DFT results

With r2SCAN, we obtain for cubic NaMn7O12 a calculated band gap Eg of 0.00 eV. Calculations on Hf4AlP (space group I422) with r2SCAN yield a rigidity modulus of 94 GPa and a Young modulus of 230 GPa. Calculations on SrNiSn3 (space group I4mm) with r2SCAN yield a rigidity modulus of 29 GPa and a Young modulus of 75 GPa. With r2SCAN+rVV10, we obtain for Nb2Au3 (space group I4/mmm) a bulk modulus K of 189 GPa. Calculations on HfBr (space group R-3m) with r2SCAN+rVV10 yield an elongation of the equilibrium crystal shape of 1, a flatness of the Wulff construction of 6.41, a relative area of the most exposed facet family in the Wulff construction of 77 %, a weighted surface energy of the Wulff shape of 0.36 J/m2, an E_f of a 5 nm nanoparticle of -0.988 eV atom⁻¹ and a Wulff shape sphericity Ψ of 0.55. Calculations on SrBi2Te4 (space group Pnma) with r2SCAN yield a V/N of 36.3 Å³ per atom. With the study of doping limits (r2SCAN+rVV10, against HSE06's band edges), we obtain for Bi2SeS2 (space group R-3m) an n-type dopability limit below the conduction-band minimum (CBM) of -0.183 eV and a p-type pinning level E_pin − E_VBM of 0.37 eV. With r2SCAN, we obtain for Ti15OsSi16 (space group Cm) a net magnetization of 0.00 μB/atom. With r2SCAN+rVV10, we obtain for Sr4CaO5 (space group I4/m) a net magnetization of 0.00 μB/atom. With scattering in proportion to the density of states in r2SCAN with spin-orbit coupling, we obtain for Ga2SnTe (space group I-42d) (temperature: 300, doping: 20) a Seebeck coefficient at room temperature and an electron concentration of 10²⁰ cm⁻³ with a scattering rate proportional to the density of states of -1 uV/K and a p-type Seebeck coefficient S (10²⁰ cm⁻³, 300 K, DOS-proportional scattering) of 38 uV/K. Calculations on the (101) surface of BiMgS2Br (space group C2/m) with r2SCAN yield a surface energy γ of 0.29 J/m2. With r2SCAN, we obtain for a (11-20) slab of Ba8Ti3Nb4O24 (space group P3m1) (remark: a learned potential puts a cut that couldn't be used 0.31 J/m² lower) an electron affinity (semilocal DFT) of 3.67 eV and an ionisation energy I at the semilocal level of 6.17 eV.